DFT results

According to WC, ordered PbTe0.5S0.5 (P4/mmm, tetragonal) (remark: doubtful: the cell and its end members may not have kept one structure) has an alloy formation enthalpy from the Fm-3m parent compounds PbS and PbTe of 91.49 meV atom⁻¹.